First-principles data

compound	symmetry	case	theory	lowest q = 0 optical phonon frequency ν_opt (minus sign if imaginary) [cm⁻¹]
ordered AlP0.4Sb0.6	I-4m2	-	r²SCAN	60.63
BeCd2O3	Imm2	ε_biax = -2.4% in the (001) plane, all other strains zero	r²SCAN	54.57